DFT results

We ran HSE06 on a neutral Te-on-Se antisite (next to 3 Mo) in a sheet of WMo2Se3Te3 (27-atom cell) (remark: doubtful) and found that its conduction band minimum below the vacuum level is 3.41 eV.
We ran BEEF-vdW on cubic Ir3Mn (space group Pm-3m, #221) and found that its net spin moment is 0.55 μB per atom.
When the (110) orthorhombic GaIr2Ni5 surface (space group Fmmm, #69) (6.3 Å film) is calculated with PBEsol, the surface formation energy is 2.14 J m⁻².
We ran LDA on a Ta_Ge center in L21 Co2GeMn (25% Ta) and found that its electronic density of states near the Fermi level (within about 0.4 eV) is 0.617 states/eV per atom, its spin polarization around the Fermi energy is -5.97 %, its net spin magnetization integrated over the cell is 20.81 Bohr magnetons and its maximum spin magnetic moment on a single atom is 3.157 Bohr magnetons.
We ran PET-OMat-S (machine-learned potential) on a Zn_Co center in tetragonal Co4PdSe8 (space group I-4m2, #119) (1 in 8) and found that its substitution energy E_sub is 0.47 eV.
We ran HISS on monoclinic Ba5Bi5Ga2 (space group C2/m, #12) and found that its electronic density of states near the Fermi level (within about 0.4 eV) is 0.319 states/eV per atom.
We ran r2SCAN+SOC on tetragonal Bi2F2OSr2Ti2 (space group I4/mmm, #139) and found that its electronic density of states near the Fermi level (within about 0.2 eV) is 0.371 states/eV per atom.
We ran r2SCAN+D3(BJ) on P substituting for C in Ta2CSeTe (space group P3m1) (1 in 7) and found that its substitution energy E_sub is 0.40 eV.
We ran r2SCAN+rVV10 on α-La2O9W2 (remark: doubtful: it includes the strain energy of another functional's geometry) and found that its ΔHf is -3.08 eV atom⁻¹. Experimentally, it has a formation enthalpy of -3707 kJ/mol.
When cubic AlOSr3 (space group Pm-3m, #221) is calculated with mBEEF, the electronic density of states near the Fermi level (within about 0.4 eV) is 0.656 states/eV per atom.
We ran r2SCAN on the (110) orthorhombic NSc3Zn surface (space group Cmcm, #63) (6.3 Å film) and found that its surface formation energy is 1.47 J m⁻².
When a neutral H interstitial in TiAl2 (space group Pmmn) (24-atom cell) is calculated with LDA, the electronic density of states near the Fermi level (within about 0.4 eV) is 0.700 states/eV per atom.
We ran MACE-MPA-0 (machine-learned potential) on tetragonal Al2GaPbPt12 (space group I4/mmm, #139) and found that its isotropic shear modulus μ (Hill approximation) is 57.24 GPa, its E_VRH is 157.7 GPa, its highest zone-center phonon frequency of the computed cell is 230.5 1/cm, its ΔH_mix relative to Pt6PbAl (P4/mmm) and Pt6GaAl (P4/mmm) is 12.74 meV per atom, its isotropic Poisson ratio (VRH) is 0.378 and its polycrystalline longitudinal sound velocity is 4.074 km/s.
When the (100) tetragonal Co2GaZn2 surface (space group P4/mbm, #127) (8.8 Å film) is calculated with HISS, the calculated band gap is 0.00 eV.
We ran PET-OMat-S (machine-learned potential) on a neutral N interstitial in VWRh6 (space group P-6m2) (24-atom cell, from the pure elements) and found that its formation enthalpy is 1.13 eV.
We ran PBEsol on tetragonal INbSe12Ta2 (space group P-42_1c, #114) and found that its ΔHf is -0.57 eV atom⁻¹.
We ran MACE-MPA-0 (machine-learned potential) on tetragonal GaNi2Ti2 (space group P4/mbm, #127) and found that its isotropic shear modulus μ (Hill approximation) is 52.10 GPa, its E_VRH is 139.3 GPa, its second-order elastic constant C11 is 203.2 GPa, its second-order elastic constant C12 is 111.5 GPa, its second-order elastic constant C13 is 117.8 GPa and its second-order elastic constant C33 is 179.1 GPa.
When monoclinic Br6CdV2 (space group C2/m, #12) is calculated with r2SCAN+D3(BJ) (remark: not the ground state), the electron effective mass is 0.45 m0.
When the (100) monoclinic C2Hf2N3Nb3 surface (space group C2/m, #12) (18.4 Å film) is calculated with r2SCAN+SOC, the electronic density of states near the Fermi level (within about 0.2 eV) is 0.395 states/eV per atom.
When hexagonal AuHf3Sb2Zr3 (space group P-62m, #189) is calculated with PBEsol (remark: without LO-TO splitting), the highest phonon wavenumber at q = 0 (without LO–TO splitting) is 200 1/cm.
When the (11-20) surface of MgLu2TiO6 (space group R-3) (8.1 Å film) is calculated with HISS, the calculated minimum direct energy gap is 5.779 eV.
We ran r2SCAN on a (0001) surface slab of AlFe2 (about 10 Å thick ({111} on the underlying cubic axes)) and found that its electronic density of states near the Fermi level (within about 0.2 eV) is 0.612 states/eV per atom, its spin polarization around the Fermi energy is -34.56 % and its maximum spin magnetic moment on a single atom is 2.570 Bohr magnetons.
We ran r2SCAN+D3(BJ)-ATM on a Ge_Pt^0 center in orthorhombic Ca2GePt2 (space group Fdd2, #43) (30-atom cell, from the pure elements) and found that its formation enthalpy is 1.46 eV.
When MgSc2Zn (space group P4/mmm) is calculated with HSE06 (remark: doubtful), the Fermi velocity averaged over the Fermi surface is 2.971 10⁵ m/s.
When a Sn_Ti^0 center (11-fold site) in trigonal GaSn2Ti6 (space group P31m, #157) (27-atom cell, from the pure elements) is calculated with MACE-MPA-0 (machine-learned potential), the formation enthalpy is 0.99 eV.
When AlB2-type niobium diboride (space group P6/mmm, #191) is calculated with PBEsol+DMFT, the maximum long-time d-shell magnetic moment in the paramagnetic phase is 0.003 Bohr magnetons and the maximum instantaneous local moment of a d shell is 1.678 Bohr magnetons.
We ran PET-OMat-S (machine-learned potential) on tetragonal As2Ga4NP (space group I-42m, #121) and found that its V/N is 19.4 Å^3/atom.
We ran vdW-DF3-opt2 on the (0001) surface of MoPt3Pd3 (space group P63/m) (9.0 Å film) and found that its electronic density of states near the Fermi level (within about 0.2 eV) is 0.932 states/eV per atom.
We ran B3PW91 on a Cd_Zn center in tetragonal Ag2SnTe4Zn (space group I-42m, #121) (1 in 4) and found that its calculated largest energy gap near the Fermi level is 0.732 eV and its calculated HOMO-LUMO energy gap ΔEHL is 0.732 eV.
When a P_S center (next to 1 Hg and 3 Zn) in trigonal HgS2TeZn2 (space group P3m1, #156) (1 in 8) is calculated with PBEsol, the calculated HOMO-LUMO energy gap ΔEHL is 0.000 eV.
We ran HISS on a Ge_Zr^0 center (site 1 of 2) in triclinic GeO8TiZr2 (space group P1, #1) (36-atom cell) and found that its calculated largest energy gap near the Fermi level is 5.394 eV and its calculated HOMO-LUMO energy gap ΔEHL is 5.394 eV.
We ran BEEF-vdW on the (100) monoclinic CuPd4Sn surface (space group C2/m, #12) (9.0 Å film) (remark: doubtful) and found that its electronic density of states near the Fermi level (within about 0.2 eV) is 0.379 states/eV per atom.